- TiFe3B4 [Pm]: PBE formation energy -0.5 eV per atom
- tetragonal Ge2HfSiO6 [#123]: PBE formation energy -1.9 eV per atom
- CaBe2Ge2-type SrPt2As2: PBE formation energy -0.7 eV per atom
- orthorhombic MgZnSe2 [#31]: SevenNet-0+D3(BJ) (machine-learned potential) formation energy -0.9 eV per atom
- rhombohedral Ni3ISn2N [#160]: rSCAN (remark: doubtful: it includes the strain energy of another functional's geometry) formation energy 0.1 eV per atom
- hexagonal Cu2SSe [#187]: PBE formation energy -0.1 eV per atom
- tetragonal Pb2ZrSiO6 [#99]: PBE (remark: doubtful: it includes the strain energy of another functional's geometry) formation energy -2.1 eV per atom
- pyrochlore Lu2Zr2O7 [#227]: LDA (remark: doubtful: it includes the strain energy of another functional's geometry) formation energy -3.8 eV per atom
- trigonal ZrSi4C5 [#156]: PET-OMat-S (machine-learned potential) formation energy -0.1 eV per atom
- orthorhombic AlPSe4 [#23]: PBE+D3(BJ) formation energy -0.3 eV per atom
- orthorhombic TaNbP2 [#25]: r2SCAN formation energy -1.1 eV per atom
- rhombohedral Zn4C3 [#166]: LDA (remark: doubtful: it includes the strain energy of another functional's geometry) formation energy 1.3 eV per atom